Calculated properties

monoclinic CdZn4Te5(010) [Cm, no. 8], film 4.3 angstroms in thickness / DFT-PBEsol / electron affinity: 3.06 eV
tetragonal magnesium scandium selenide (MgSc2Se4) [P-42m, no. 111] / DFT-HSE06 / unit cell dimension a: 5.913 Å / c-axis lattice parameter: 5.905 Å / calculated density: 3.460 g cm⁻³ / mean nearest-neighbour distance: 2.575 Å / average distance from Sc to its 4 nearest neighbors: 2.574 Å
hexagonal cadmium oxide (CdO) [P63/m, no. 176], (0001) surface, film 7.4 angstroms in thickness / DFT-HSE06 / valence band maximum below the vacuum level: 6.52 eV
trigonal Ga8TeSe4S3 [P3m1, no. 156], lead incorporated on the gallium sublattice (Pb_Ga) (site 1 of 8), sublattice concentration 1/24 / r²SCAN+rVV10 / energy of substitution: 1.64 eV